Calculations on Hf3ZrO8 (Pm) with GGA-PBEsol yield an electron effective mass m* of 0.89 m₀.